Computed values

r²SCAN gives CrGeO4 (space group I41md) a formation energy from the elements of -2.0 eV atom⁻¹.

r2SCAN+U predicts that F<sub>5</sub>Li<sub>2</sub>Ni (space group #2) has a computed min. direct gap of 1.64 eV.

r²SCAN gives OsSiU (space group #62) a magnetic moment of 0.0 μB/atom.

r2SCAN+rVV10 predicts that Mg4MnTe4S (space group I-4) has a formation energy from the elements of -1.0 eV atom⁻¹.

r²SCAN gives MnN<sub>2</sub>Th (space group #123) a largest local moment of 2.60 μ_B, a volume magnetization μ<sub>0M</sub> of 0.00 T, a magnitude of the spin polarization at the Fermi level of 0.0 % and an E(lowest non-FM order) − E(FM) of -148 meV per magnetic atom.

r²SCAN gives C<sub>4</sub>CuNa<sub>3</sub> (space group #160) an atomic volume of 20 Å³ per atom.

r2SCAN+rVV10 predicts that BrH<sub>2</sub>O<sub>2</sub>Sc (space group #94) has a formation energy from the elements of -2.1 eV atom⁻¹.

HSE06 gives KLaO<sub>8</sub>W<sub>2</sub> (space group #82) a computed min. direct gap of 5.79 eV, a crystallographic density D<sub>x</sub> of 6.23 g/cm³ and a formation energy with respect to competing phases of 18 meV per atom.

r²SCAN gives Ag<sub>7</sub>MnO<sub>2</sub> (space group #166) a largest local moment of 2.91 μ_B, a volume magnetization μ<sub>0M</sub> of 0.00 T, a magnitude of the spin polarization at the Fermi level of 0.0 % and an E(lowest non-FM order) − E(FM) of -43 meV per magnetic atom.

PBE gives F<sub>6</sub>FeKNi (space group #131) a formation energy from the elements of -2.2 eV atom⁻¹.

r²SCAN gives BaLaNiO4 (space group I4mm) (remark: the crystal is unstable) a reaction energy for O<sub>2</sub> evolution of 2.31 eV per molecule.

r2SCAN+U gives tetragonal CrF<sub>3</sub>Rb perovskite a crystallographic density D<sub>x</sub> of 4.21 g/cm³ and a formation energy with respect to competing phases of 34 meV per atom.

r2SCAN+U predicts that MnO<sub>4</sub>Os (space group #13) has a largest local moment of 3.94 μ_B, a volume magnetization μ<sub>0M</sub> of 0.53 T, a magnitude of the spin polarization at the Fermi level of 44 % and an E(lowest non-FM order) − E(FM) of -138.4 meV per magnetic atom.

PBE predicts that Ir<sub>2</sub>LuSi (space group #166) has a crystallographic density D<sub>x</sub> of 14.71 g/cm³, a formation energy with respect to competing phases of 15 meV per atom, an atomization energy per atom of 6.80 eV atom⁻¹ and a density of states at the Fermi level of 0.44 per eV per atom.

DD-r2SCANH with spin-orbit coupling predicts that CaMg7Te16O40 (space group P222) has a computed band gap E<sub>g</sub> of 5.8 eV.

r²SCAN predicts that MgO<sub>4</sub>Pr<sub>2</sub> (space group #64) has an atomic volume of 13 Å³ per atom.

HSE06 predicts that As<sub>2</sub>OsRb<sub>2</sub> (space group #72) has a computed band gap E<sub>g</sub> of 0.0 eV.

r2SCAN+U gives Co(VO)<sub>2</sub>(PO<sub>4</sub>)<sub>2</sub>·4H<sub>2</sub>O (space group #87) a crystallographic density D<sub>x</sub> of 2.89 g/cm³ and a formation energy with respect to competing phases of -8 meV per atom.

r²SCAN predicts that K<sub>2</sub>O<sub>4</sub>Tc (space group #139) has a largest local moment of 0.35 μ_B, a volume magnetization μ<sub>0M</sub> of 0.00 T and an E(lowest non-FM order) − E(FM) of -40 meV per magnetic atom.

an optimally tuned hybrid (PBE-based) gives HLiS (space group #40) an excess of the minimum direct energy gap over E<sub>g</sub> as predicted by the optimally tuned hybrid of 0.00 eV, a tuned fraction of short-range exact exchange of 47.1 % and a quadratic spread of the Wannier function used to tune the functional of 1.67 Å².

PBE gives CdCs<sub>2</sub>Te<sub>2</sub> (space group #72) a crystallographic density D<sub>x</sub> of 4.43 g/cm³ and an atomization energy per atom of 2.32 eV atom⁻¹.

PBE predicts that BaMgSnS4 (space group Cc) has a formation energy from the elements of -1.2 eV atom⁻¹.

r²SCAN predicts that HfPt (space group #62) has a bulk modulus B<sub>0</sub> of 190 GPa.

PBE gives EuCuO2 (space group R-3m) a crystallographic density D<sub>x</sub> of 6.11 g/cm³, a formation energy with respect to competing phases of -37 meV per atom, an atomization energy per atom of 4.93 eV atom⁻¹ and a density of states at the Fermi level of 1.29 per eV per atom.